{"formula": "LaRhO3", "sg": "Pnma", "case": "on the r2SCAN structure", "xc": "evGW0", "theoretical smallest direct band-gap energy Eg,dir [eV]": 1.80, "experimental value": "band gap 1.35 eV"}
{"formula": "caesium silver bismuth chloride double perovskite", "sg": "Fm3̄m, No. 225", "xc": "HSE06+D3", "theoretical smallest direct band-gap energy Eg,dir [eV]": 3.87}
{"formula": "AlN (aluminium nitride)", "xc": "r2SCAN0", "theoretical smallest direct band-gap energy Eg,dir [eV]": 6.89, "experimental value": "band gap 6.2 eV (2H, 300 K)"}
{"formula": "monoclinic RbInS₂", "sg": "C2/c, No. 15", "xc": "B3LYP", "theoretical smallest direct band-gap energy Eg,dir [eV]": 3.29}